DFT results

Compound & System & Method & Remark & Result \\
\hline
O interstitial near the amorphous ZrO$_{2}$/amorphous SiO$_{2}$ interface & on the a-ZrO$_{2}$ side, 0.8 Å from interface 1, bonds: 2 O at charge +2, 3 Zr at charge -2 & HISS & one site in one model; the defect moves or rebonds away from this site; not converged with the cell's size; its depth differs with its charge; the same calculation in HSE06 missed its lab check & E(+2/0) − E$_{V}$, with E$_{V}$ of amorphous ZrO$_{2}$ 1.82 eV; E(0/-2) − E$_{V}$, with E$_{V}$ of amorphous ZrO$_{2}$ 2.23 eV \\
defect complex of an oxygen vacancy and an added hydrogen atom near the a-ZrO$_{2}$/a-Al$_{2}$O$_{3}$ heterointerface & within non-crystalline Al$_{2}$O$_{3}$, 0.1 Å from interface no. 1 & HSE & one site in one model; the defect moves or rebonds away from this site; includes a wider rearrangement of the stack; this method missed its lab check & E(+1/0) − E$_{V}$, with E$_{V}$ of amorphous ZrO$_{2}$ 4.22 eV \\